Computed values

Formula; Space group; System; Method; Remark; Result; lab value
gallium(I) chloride (GaCl); Cmcm, No. 63; +1.6% uniaxial strain along [001]; HSE06+D3(BJ); doubtful: it relaxed to a cell whose proportions differ from the given one's by over 8%; V/N 25 A^3/atom; -
AISe (AgInSe2); P3m1, No. 156; -; PBEsol+D3; doubtful: it includes the strain energy of another functional's geometry; heat of formation -0.3 eV atom⁻¹; AgInSe2 (I-42d): formation enthalpy = -241.8 kJ/mol, or -0.6265 eV/atom
SiSSe; Ima2, No. 46; +2% biaxial strain in the (010) plane; rVV10; doubtful: it relaxed to a cell whose proportions differ from the given one's by over 8%; wavenumber of the lowest-lying optical phonon at the Brillouin zone centre (negative if imaginary) 63.30 cm^-1; -
N2SeS2O2; C2/c; at 2 GPa; r2SCAN+D3(BJ); without LO-TO splitting; maximum zone-center phonon frequency (no LO-TO splitting) 1211 cm^-1; -